First-principles data

According to r²SCAN, the Cu4Zn3Al2(10-10) surface [P-3m1] (3.6 Å thick film) has a surface energy of 1.5 J/m². According to r²SCAN, the PbAl2ZrO6(10-10) surface [P-3m1] (9.0 Å thick film) has a surface energy of 0.2 J/m². According to r²SCAN, the (100) surface of IrCo7Ni2 [C2/m] (12.5 Å film) (remark: doubtful: it includes the strain energy of another functional's geometry) has a surface energy of 2.6 J/m². According to GGA-PBEsol, the (10-10) surface of HfMo2N3 [P6322] (4.3 Å film) has a surface energy of 2.7 J/m². According to MACE-MPA-0 (machine-learned potential), the (001) surface of Ta2NbC3 [Cmcm] (8.9 Å film) has a surface energy of 1.8 J/m². According to BLYP, the (110) surface of Ca3Al2Ge4 [C2/m] (3.8 Å film) (remark: doubtful: it includes the strain energy of another functional's geometry) has a surface energy of 0.6 J/m². According to MS-PBEl, the YbAl2Si2(11-20) surface [P-3m1] (8.3 Å thick film) (remark: doubtful: it includes the strain energy of another functional's geometry) has a surface energy of 1.0 J/m². According to LDA, the ordered Mg0.75Zn0.25O(010) surface [Cm] (4.9 Å thick film) (remark: doubtful: it includes the strain energy of another functional's geometry) has a surface energy of 1.6 J/m². According to r2SCAN+rVV10, the IrNi3(110) surface [P4/mmm] (11.0 Å thick film) (remark: doubtful: it includes the strain energy of another functional's geometry) has a surface energy of 2.9 J/m². According to OFR2, the ScPd2AgGa2(11-20) surface [P-3m1] (8.8 Å thick film) (remark: doubtful: it includes the strain energy of another functional's geometry) has a surface energy of 1.4 J/m². According to GGA-PBEsol, the (10-11) surface of RhPt4 [R-3m] (9.5 Å film) has a surface energy of 2.3 J/m². At the r²SCAN level, the (010) surface of AgCdAlTe3 [Cm] (6.6 Å film) shows a surface energy of 0.3 J/m². According to GGA-PBEsol, the Pd8GaGe2(001) surface [Immm] (17.4 Å thick film) has a surface energy of 1.6 J/m². According to SevenNet-0 (machine-learned potential), the Li2O(001) surface [P4_2/mnm] (4.6 Å thick film) has a surface energy of 1.1 J/m². At the LDA level, the PdAu2Zn6(100) surface [C2/m] (12.5 Å thick film) (remark: doubtful: it includes the strain energy of another functional's geometry) shows a surface energy of 1.9 J/m². According to GGA-PBEsol, the AgCu9(100) surface [C2/m] (12.1 Å thick film) has a surface energy of 1.9 J/m².